SrAl4O7 (space group C2/c, #15)
functional: a calculation of effective masses (r2SCAN on HSE06's structure, without spin-orbit coupling)
energy separation between the CBM and the opposite-spin conduction band edge: 0.00 eV
energy separation to the next conduction band at the CBM: 2.67 eV
minimum splitting between the top two valence bands near the VBM: 0.68 eV
lowest hole effective mass in any crystal direction: 0.69 m_e
energy separation between the VBM and the opposite-spin valence band edge: 0.00 eV
energy separation between the highest and second-highest valence bands at the VBM k-point: 0.75 eV